Simulation summary

Formula & Space group & Case & Method & Remark & Vacuum work function [eV] & measured \\
\hline
Co (20-23) surface & P6$_{3}$/mmc, no. 194 & unreconstructed stepped surface, (10-11) terraces with closely spaced top two planes, edge termination second lowest in PBEsol energy, with 7-fold coordinated Co as its least coordinated atom & RPBE on rescaled PBEsol geometries & not checked against measurements & 4.44 & Co (hcp, P63/mmc): work function = 5 eV \\
Pt (1 0 0) surface & Fm-3m, no. 225 & assuming the surface does not reconstruct & RPBE on rescaled PBEsol geometries & not checked against measurements & 5.51 & work function = 5.84 eV ((100) face, relative to total-emission value 5.32 eV, field emission) \\
pseudomorphic ruthenium monolayer on tungsten (110) & - & - & RPBE & the clean slab's structure differs between functionals; the added element's arrangement is assumed & 4.20 & - \\